Within G0W0@r2SCAN, F4NiSn in P-1 (start: r²SCAN) is found to have a band gap by G0W0 from r2SCAN of 5.87 eV, a least direct gap within one spin by G0W0 from r2SCAN of 5.87 eV, a splitting of the conduction edge between the spins by G0W0 from r2SCAN of 0.00 eV and a splitting of the valence edge between the spins by G0W0 from r2SCAN of 0.00 eV.

GaInMgTe4 in I-4 was studied in Boltzmann equation in r2SCAN, where its share of the lattice thermal conductivity that is tunnelling between modes at 300 K by the Boltzmann equation in r2SCAN equals 1.00 %, its ratio of the lattice thermal conductivity in r2SCAN at 300 K in the best direction to that in the worst equals 1.11, its lattice thermal conductivity in r2SCAN at 300 K in the worst direction equals 3.53 W/(m K), its mean width of the phonons, as a share of their frequency, in r2SCAN at 300 K equals 1.0 % and its mean lattice thermal conductivity at 300 K by the Boltzmann equation in r2SCAN equals 3.65 W/(m K).

Within r2SCAN+rVV10, Ca2RuGe2 in C2/m is found to have a ratio of the second-greatest to the greatest of the three principal plasma energies of 0.76, a share of sunlight that a flat surface absorbs of 53 %, a transmittance of daylight through a film 10 nm thick of 34 %, a plasmonic quality −ε1/ε2 at 633 nm of 0.00, a reflectance at 633 nm of 44 % and a contrast of the reflectance between polarisations at 633 nm of 17 points.

The (02-21) facet of Al3Ru2 in P-3m1 was studied in r2SCAN, where its work function equals 4.44 eV.